DFT results

r2SCAN on r2SCAN+rVV10 geometries gives a Cl atom (bonded to W, and to Cu of the surface; one of 2 alike) of intact adsorbed WCl5 on bare Cu(111) slab (surface coverage 1.14 nm⁻²) (remark: may be in another magnetic state) a ground-state partial charge on Cl from Bader analysis of -0.53 e, a q_Bader(Cl) with the core hole (hole charge included) of -0.02 e and an increase in the adsorbate's Bader electron population with the core hole (an overestimate of the charge transfer) of 0.79.
HISS predicts that N-on-O substitution near the SiO2/polar Al0.25Ga0.75N interfaces (Al0.25Ga0.75N(0001) metal face/a-SiO2 interface 1, 1.3 Å into the SiO2, mixed site with 1 Ga and 2 Si bonds) (remark: one site in one model; the same calculation in HSE06 missed its lab check) has a Hubbard U of the defect level, U_eff, with q = 0 as the middle charge state of 1.64 eV.
r2SCAN+rVV10//rev-vdW-DF2 predicts that N on hfac-precovered Ir(111) (1.9 hfac nm⁻²) (1.61 nm² cell, hfac: hexafluoroacetylacetonate) (remark: the same calculation in rev-vdW-DF2 missed its lab check on clean surfaces; the clean surface's cell may differ in width) has an adsorption energy difference from the bare surface (positive if weaker) of 0.09 eV.
r2SCAN meta-GGA gives an ordered alloy with Ga on 1 of 16 Ru sites in Ru [P63/mmc] (neutral Ru15Ga cell of symmetry P-6m2, in tension along [0001], other stresses relaxed) (remark: run without spin, though a magnetic state lies lower at the highest stress) a true axial stress σt under 15% tensile strain of 31.3 GPa and a true axial stress σt under 17.5% tensile strain of 29.4 GPa.
harmonic transition-state theory on rev-vdW-DF2 gives the reaction SiH2Cl2* → SiH2Cl* + Cl* on Si-terminated NiSi2(111) precovered with 7.8 CO per nm² (slab area 1.15 × 10⁻¹⁴ cm² per cell) (remark: this method missed its lab check on clean surfaces' barriers; the surface itself rearranges; the layer rearranges into a lower form than its reference; an adsorbed state may be short-lived; the layer has a lower arrangement that the search missed; counts from the reactant's rearranged layer; the top may be too high, as its layer is in a higher form than the reactant's; the layer is metastable) a log10 of the forward rate coefficient in s⁻¹ at 200 °C of 4.1, a log10 of the forward rate coefficient in s⁻¹ at 300 °C of 5.5 and a log10 of the forward rate coefficient in s⁻¹ at 400 °C of 6.4.
PBE0-D3(BJ)//ωB97X-D3(BJ) predicts that Cu(acac)2 + NH2 → Cu(CH3C(O)CHC(CH2)O)(acac) + NH3 in the gas phase (acac: acetylacetonate) (remark: the same calculation in ωB97M-V missed its lab check on activation energies) has a ΔH‡(298 K) relative to separated reactants on the triplet surface of 10.1 kJ/mol.
r2SCAN+rVV10 predicts that h-BN-like Al0.75Sc0.25N with 6.25% Zr and 2.08% compensating vacancies on the cation sublattice, constrained to be planar (film constrained in plane to the (0001) net of the wurtzite phase, equibiaxial strain -3%, alloy modeled by one Al32Sc12Zr3N48 SQS) has an effective coordination number of aluminum of 3.2, a mean bond length of aluminum atoms of 1.795 Å, an effective coordination number of scandium of 3.9, a mean bond length of scandium atoms of 2.007 Å, an effective coordination number of zirconium of 4.2 and a mean bond length of zirconium atoms of 2.019 Å.
r2SCAN ΔSCF on r2SCAN+rVV10 geometries predicts that a surface O atom (bonded to 2 Hf, and to Al of the adsorbate; 0.7 Å below the adsorbate-free surface's top heavy atom) beside the adsorbed product of the step O-H* + O-AlMe(OiPr)* → (O)2Al(OiPr)* + CH4 (earlier: AlMe2(OiPr) monomer binds at O-H and loses Me as CH4) on hydroxylated m-HfO2(-111) slab with 2.3 singly coordinated and 2.3 bridge-bonded OH groups per nm² of surface (surface coverage 0.76 nm⁻²) (remark: its lab check passed, but had no case like this; the product may have lower forms) has an O 1s BE (vs. E_vac of the adsorbate-free surface, one-point calibration to experiment) of 535.11 eV, an O 1s binding energy shift relative to the substrate peak of -0.10 eV, an initial-state component of the O 1s binding energy shift with respect to the substrate line of -0.59 eV and a final-state contribution to the O 1s core-level shift relative to the substrate peak of 0.49 eV.
transition-state theory on ωB97M-V//r2SCAN+rVV10 predicts that the reaction S-H* + ZnEt2 → S-ZnEt* + C2H6 (first ligand exchange) on zinc-blende ZnS(110), with one H2S for each top Zn, a third of them split into SH and H (1.22 nm² cell) (remark: r2SCAN+rVV10 missed its lab check on barriers; the reference surface relaxed to a lower form) has a log₁₀ of the first-order rate constant for reaction from the adsorbed state, in s⁻¹, at 100 °C of 6.6, a log₁₀ of the first-order rate constant for reaction from the adsorbed state, in s⁻¹, at 200 °C of 7.8, a log₁₀ of the first-order rate constant for reaction from the adsorbed state, in s⁻¹, at 300 °C of 8.5 and a log₁₀ of the first-order rate constant for reaction from the adsorbed state, in s⁻¹, at 400 °C of 9.1.
r2SCAN meta-GGA gives wurtzite CdS (P63mc) with Al on 6.25% of the Cd sites (1.2×10²¹ cm⁻³) (periodic array of neutral dopants, at the undoped r2SCAN+rVV10 lattice, no spin-orbit coupling) (remark: not checked against measurements) a ratio of free-electron concentration to dopant concentration of 1.
rev-vdW-DF2 predicts that OOH adsorbed on Mo(110) with an O precoverage of 10.7 nm⁻² (slab area 1.12 × 10⁻¹⁴ cm² per cell) (remark: a bond is so stretched that an adsorbate may be little more than its pieces; a pose with a barely broken bond is lower; includes a transfer of charge that depends on the cell, and is probably overstated; an adsorbed state may be short-lived; the layer has a lower arrangement that the search missed) has a d(O_ads–Mo_surf), shortest of 2.07 Å and an O–H bond length in the adsorbate of 0.98 Å.
r2SCAN meta-GGA gives O_i defect in amorphous In-Zn oxide, cation ratio In:Zn = 5:1 (at a site where it relaxes in charge state 0 to a peroxide ion, with O–In bonds of 2.12 and 2.19 Å on one O and 2.18 and 2.42 Å on the other) (remark: a learned potential made the glass; not checked against measurements, and a related check on crystals missed; the RPA puts such levels lower in energy; one site in one model) a (0/-2) defect level below the bottom of the conduction band of 0.25 eV.
r2SCAN+rVV10 on rescaled rev-vdW-DF2 geometries gives inward diffusion of N at the Al-terminated RuAl(100) surface (the most weakly bound atom of an adsorbed layer of 5.6 N atoms/nm² (4 per cell), with the others left on the surface, from its most stable site on the surface to that up to 2.15 Å deep) (remark: not checked against measurements; the saddle leads to a state with another adatom moved) an overall activation energy (no ZPE) of 1.87 eV.
HSE06 ΔSCF on r2SCAN+rVV10 geometries gives a Cl atom (bonded to Zr; one of 4 alike) of intact adsorbed ZrCl4 on α-quartz SiO2(10-10) with 7.6 vicinal silanols per nm² (coverage 0.76 per nm²) (remark: its lab check passed, but had no case like this) a Cl 2p3/2 BE (vs. E_vac of the adsorbate-free surface, one-point calibration to experiment) of 204.76 eV.
RPBE//r2SCAN+rVV10 gives the ligand transfer O* + MoF6 → O-MoF5* + F*, which hands F to a top Al atom (originally bonded to 3 O) on bare amorphous Al2O3 (1.11 nm² cell) (remark: not checked against measurements; one patch of a glass that a learned potential made) a reaction energy relative to the separated reactants of -1.51 eV.
r2SCAN meta-GGA predicts that a Ga atom (bonded to 4 O; 3.43 Å from the defect) at an O vacancy holding two H (charge +2; as one H on metal and a hydroxyl; the missing O was bonded to 3 Ga; nearest metals Ga at 1.8 Å, Ga at 1.8 Å, Ga at 2.5 Å, Ga at 3.3 Å and Ga at 3.4 Å) in amorphous oxide of Ga and Zn in the atomic ratio 5:1 (remark: not checked against measurements; a learned potential made the glass; without the cell's charged background, about 0.2 eV higher per unit of positive charge; with the core hole its sign may differ) has an initial-state Ga 1s core-level binding energy shift relative to the Ga average in the defect-free film of 0.36 eV and a Ga 1s BE shift (initial state only, same atom, defective minus pristine) of 0.01 eV.
harmonic transition-state theory on RPBE//rev-vdW-DF2 predicts that the reaction Al(dmap)Cl* → AlCl* + dmap* on Al/Cu-terminated η2-CuAl(001) (axes b < c < a) (dmap: 1-dimethylamino-2-propoxide) (remark: DFT didn't follow the whole path) has a log10 of the forward rate coefficient in s⁻¹ at 200 °C of -0.6, a log10 of the forward rate coefficient in s⁻¹ at 300 °C of 1.8, a log10 of the forward rate coefficient in s⁻¹ at 400 °C of 3.4 and a log10(k_rev/s⁻¹) at 300 °C, per site at unit coverages of 7.2.
optB88-vdW//rev-vdW-DF2 predicts that the dissociation of adsorbed CH3OH to adsorbed CH3O and H on Rh(111) with 1.3 preadsorbed acetylacetonate ligands per nm² (1.57 nm² cell, acac: acetylacetonate) (remark: the same calculation in rev-vdW-DF2 missed its lab check on clean surfaces' barriers; any barrier to entering the layer is left out) has a transition-state energy referenced to the vapour-phase reactant of 0.06 eV.
r2SCAN meta-GGA predicts that brittle cleavage parallel to the (101) crystallographic plane of barium titanate [P4mm, tetragonal] (tetragonal perovskite structure, symmetric O/O termination, planes 0.05 Å apart) (remark: in r2SCAN the structure is unstable, or nearly so, even before it's strained) has a largest local moment μ_max for a cleavage gap opened by 2.6 Å without relaxation of 0.12 μ_B and a largest local moment μ_max for a cleavage gap opened by 3.6 Å without relaxation of 0.21 μ_B.
HISS predicts that the Bi–Sb complex (Bi_Si–Sb_Si) in diamond cubic silicon [Fd-3m, cubic] (net spin moment: 1 μB for charge +1, 0 μB for charge 0) (remark: it has rearranged away from the named sites; the pair isn't bound at some charges; such values missed their lab check) has a Franck-Condon photoionization energy for electron release from charge 0 of 0.76 eV and a vertical transition energy for radiative hole capture, initial charge state 0 of 0.66 eV.
r2SCAN+rVV10//rev-vdW-DF2 gives the reaction SiH3N(CH3)2* → N(CH3)2* + SiH3* on Si-terminated tetragonal WSi2(112) precovered with 4.0 N(CH3)2 per nm² (1.24 nm² cell) (remark: the same calculation in rev-vdW-DF2 missed its lab check on clean surfaces' barriers; only an estimate, as no saddle converged; it binds differently on the clean surface) a coverage-induced shift of the transition-state energy from its clean-surface value, both relative to the gas phase of 1.86 eV.
r2SCAN+rVV10 predicts that an F atom (bonded to S, and to Zr of the surface) of intact adsorbed SF6 on pristine monoclinic ZrO2(-111) (surface coverage 0.75 nm⁻²) has a length of the F–S bond of 1.60 Å, a fluorine–zirconium bond distance to the surface of 2.68 Å and a z − z(top heavy atom of the adsorbate-free surface) of 1.4 Å.
r2SCAN+rVV10 on rescaled rev-vdW-DF2 geometries gives outward diffusion of F at the Si/Ti-terminated C54-TiSi2(131) surface (axes a < b < c, the most weakly bound atom of an adsorbed layer of 5.4 F atoms/nm² (4 per cell), with the others left on the surface, from its most stable site up to 2.15 Å deep to that on the surface) (remark: not checked against measurements; the saddle leads to a state with a displaced host atom) an overall activation energy (no ZPE) of 0.20 eV.
PBE0-D3(BJ)/SMD//B3LYP-D4 gives the aqueous-phase scission of the Si-O linkage by HF in the Si(CH3)(OH)2-OSiH3 cluster representing a low-κ SiCOH dielectric (microsolvated with 1 extra H2O, 1 mol·L⁻¹ etchant, associative (via adduct)) (remark: this method missed its lab check; the change with temperature is unreliable) a per-bond log10 TST rate (rate in s⁻¹) for 1 M etchant at T = 80 °C of -1.6.